[DFT-LDA] Ge5Si7 [P-4m2], neutral Ge-on-Si antisite (site 2 of 4), 48-atom cell, Ge-rich (remark: doubtful: it includes the strain energy of another functional's geometry): ΔEf = 0.00 eV
[DFT (PBEsol)] LaB2C [R-3m, No. 166], Y-on-La substitution (3-fold site), 1 out of 6: substitution energy E_sub = -0.35 eV
[HSE06 hybrid DFT] rocksalt hafnium nitride [Fm-3m, No. 225]: electronic DOS in a window of about ±0.4 eV centered on the Fermi energy = 0.260 states/eV per atom
[HISS+SOC] KPdH [Cmcm], (100) surface, 5.4 Å film: calculated direct gap Eg,dir = 2.111 eV
[HSE06 hybrid DFT] nickel phosphorus triselenide [C2/m, No. 12], 2D slab, 2-layer slab (remark: not the ground state): calculated E_gap = 1.64 eV; vs measured: bulk NiPSe3 (C2/m): optical gap = 1.2 eV
[HISS] sodium tetrathiotantalate [I-42m, No. 121], (100) face, t_film = 6.2 Å: calculated direct gap Eg,dir = 4.026 eV
[MS-PBEl] Pt4Pd4Bi [I4/mmm, No. 139] (remark: doubtful: it includes the strain energy of another functional's geometry): E_f = -0.09 eV/atom
[MS1] calcium pyrovanadate [C2/m, No. 12] (remark: doubtful): directionally averaged hole effective mass (harmonic mean) = 4.046 m₀
[DFT (PBEsol)] CaNi2SiAs [I4mm, No. 107], (100) face, t_film = 6.0 Å: electronic DOS in a window of about ±0.2 eV centered on the Fermi energy = 0.669 states/eV per atom
[DFT (PBEsol)] Gd2B3C2 [Cmmm, No. 65], (010) face, t_film = 20.5 Å: work function Φ = 5.33 eV
[r2SCAN meta-GGA] Mg2Cd3Te5 [R3m, No. 160], (11-20) face, t_film = 4.6 Å: mean nearest-neighbour (NN) spacing = 2.742 angstrom, z_max − z_min of the slab's atomic positions = 2.861 angstrom, shortest interatomic distance d_min = 2.718 angstrom
[DFT (PBEsol)] Sr2ZrTaO6 [P-1, No. 2], neutral O vacancy (site 3 of 3), 30-site supercell, all Δμ = 0 relative to the elemental phases: ΔEf = 6.53 eV
[DFT-LDA] La8Sb5Te [I-4, No. 82], neutral La vacancy (site 1 of 2), 28-site supercell, all Δμ = 0 relative to the elemental phases (remark: doubtful: it includes the strain energy of another functional's geometry): ΔEf = 1.99 eV
[HSE06 hybrid DFT] ScGaAlN3 [Cmc21, No. 36], neutral Sc self-interstitial, supercell size: 24 atoms (remark: doubtful: a hybrid seldom loses a moment, so this one has probably kept a false state from its start): calculated largest energy gap near the Fermi level = 1.307 eV, calculated HOMO-LUMO energy gap ΔEHL = 0.000 eV, total spin moment per cell = 0.000 Bohr magnetons, largest local spin magnetic moment μ_spin = 0.000 Bohr magnetons
[DFT-LDA] Sc4IrCu2Al [R-3m, No. 166], (10-10) face, t_film = 6.6 Å: work function Φ = 3.23 eV
[HSE03] Hf5Zn [P4/mmm, No. 123], (110) face, t_film = 4.4 Å (remark: doubtful: it includes the strain energy of another functional's geometry): surface energy σ = 1.64 J/m^2
[mBEEF] PbSnS2 [P-1], Au substituting for Sn, 1 in 8 (remark: doubtful: the cells may differ in a second way, such as a distortion that only some of them made, so their differences needn't come from the stated change): calculated largest energy gap near the Fermi level = 0.786 eV; vs measured: undoped PbSnS2 (Pnma): optical gap = 1.05 eV
[DFT (PBEsol)] InSO3H [P-1, No. 2]: E_f = -1.02 eV/atom
[r2SCAN meta-GGA] Au2Ag3 [Immm, No. 71], (010) face, t_film = 8.2 Å (remark: doubtful): electronic DOS in a window of about ±0.2 eV centered on the Fermi energy = 0.245 states/eV per atom
[HISS] Zr2CrN3 [Immm, No. 71], (010) face, t_film = 4.5 Å: net magnetic moment μ = 0.53 μB per atom
[HSE06 hybrid DFT] RhPt2Al4 [R-3m, No. 166], (10-11) face, t_film = 10.8 Å: electronic DOS in a window of about ±0.2 eV centered on the Fermi energy = 0.133 states/eV per atom
[r2SCAN meta-GGA] BaV2CoO8 [P-3, No. 147], (10-10) face, t_film = 13.4 Å (remark: doubtful: the reference from which the result counts may be unsound): surface energy σ = 0.31 J/m^2
[r2SCAN meta-GGA] rutile vanadium dioxide [P42/mnm, No. 136]: electronic DOS in a window of about ±0.2 eV centered on the Fermi energy = 0.455 states/eV per atom, spin polarization near the Fermi level = 100 %, largest local spin magnetic moment μ_spin = 0.960 Bohr magnetons
[WC] Sc6Ag5Sn, thin (001)-oriented layer, ~7 Å thick ({110} of the parent cubic lattice): electronic DOS in a window of about ±0.2 eV centered on the Fermi energy = 1.153 states/eV per atom
[PET-OMAD-S (machine-learned potential)] Ca4Rh4SnSi2GeN4 [Pm, No. 6]: isotropic aggregate VS = 2.724 km/s, θD from the mean sound velocity = 358.7 K
[HSE06 hybrid DFT] SrCaAl4O8 [Imm2, No. 44]: length of lattice vector a = 8.009 angstrom, lattice constant b = 8.929 angstrom, cell parameter along the c axis = 4.997 angstrom
[SCAN+rVV10] FeSeS [P21/c], P substituting for S, 1 in 8 (remark: doubtful: it includes the strain energy of another functional's geometry): substitution energy E_sub = 0.66 eV
[SG4] RbLiWO4 [I-4, No. 82], (100) face, t_film = 11.5 Å: E_vac − E_VBM = 6.38 eV
[DFT-LDA] CsBiSTe [R3m], (11-20) surface, 6.5 Å film: E_vac − E_CBM = 3.47 eV
[r2SCAN0] Sr7TaO8 [I4/mmm], far pair (remark: doubtful: the moment doesn't fit the electron count, so bands are partly filled on this k-mesh): calculated largest energy gap near the Fermi level = 2.852 eV, calculated HOMO-LUMO energy gap ΔEHL = 0.000 eV, total spin moment per cell = 1 Bohr magnetons, largest local spin magnetic moment μ_spin = 0.481 Bohr magnetons
[DFT-LDA] V5P3 [P63/mcm, No. 193], neutral vanadium vacancy (15-fold site), P-rich limit, 32-atom supercell (remark: doubtful: it includes the strain energy of another functional's geometry): ΔEf = 0.64 eV
[HSE06 hybrid DFT] Ca2Sb2O7 [Fd-3m]: calculated largest energy gap near the Fermi level = 1.448 eV, calculated HOMO-LUMO energy gap ΔEHL = 1.448 eV; vs measured: Ca2Sb2O7 (Imma): band gap = 3.6 eV (powder)